First-principles data

formula	symmetry	system	method	result
Mn2Ge	P63/mmc, hexagonal	ferromagnetic (11-20) sheets with alternating magnetization	GGA-PBEsol	volume 12.2 Å³ per atom
SbS2	C2/m, monoclinic	-	B3PW91	calculated band gap 2.03 eV